## Mo(110) (clean surface), ordered monolayer of the thiol C11H24S (R-SH → RS* + ½ H2, R = undecyl)
r2SCAN+rVV10 on rev-vdW-DF2 geometries results
remark: not checked against measurements; a small difference, which magnifies errors
reaction energy per added molecule (on going from 3.58 to 4.09 per nm², negative if favourable): -3.4 eV
reaction energy per added molecule (on going from 4.09 to 4.77 per nm², negative if favourable): -3.3 eV

## bare TiN(100), ordered monolayer of the thiol C11H24S (R-SH → RS* + ½ H2, R = undecyl)
BEEF-vdW on rev-vdW-DF2 geometries results
remark: not checked against measurements; a small difference, which magnifies errors
reaction energy per added molecule (on going from 3.20 to 3.74 per nm², negative if favourable): 0.4 eV
reaction energy per added molecule (on going from 3.74 to 4.48 per nm², negative if favourable): -2.7 eV

## amorphous Al2O3 surface with an OH density of 7.2 nm⁻², inhibitor layer of 2,2,6,6-tetramethyl-3,5-heptanedione (enol) (bound by Hthd + OH* → C11H19O2* + H2O), 1.11 nm² supercell
HSE06-D3(BJ)//r2SCAN+rVV10 results
remark: r2SCAN+rVV10 missed its lab check on layers' densities and losses; one patch of a glass that a learned potential made; the slab has a lower form
reaction energy per added molecule (from 0 to 0.9 per nm²): -0.99 eV
reaction energy per added molecule (from 0.9 to 1.8 per nm²): -0.90 eV
reaction energy per added molecule (from 1.8 to 2.7 per nm²): 3.34 eV

## Cl-covered α-cristobalite SiO2(101) (Cl coverage 4.9 nm⁻²), inhibitor layer of aniline (bound by aniline + Cl* → C6H6N* + HCl), 1.63 nm² supercell
optB88-vdW//r2SCAN+rVV10 results
remark: r2SCAN+rVV10 missed its lab check on layers' densities and losses; this layer may not form
reaction energy per added molecule (from 0 to 0.6 per nm²): -0.01 eV
reaction energy per added molecule (from 0.6 to 1.2 per nm²): -0.14 eV
reaction energy per added molecule (from 1.2 to 1.8 per nm²): -0.20 eV
reaction energy per added molecule (from 1.8 to 2.5 per nm²): -0.21 eV
reaction energy per added molecule (from 2.5 to 3.1 per nm²): -0.02 eV
reaction energy per added molecule (from 3.1 to 3.7 per nm²): -0.31 eV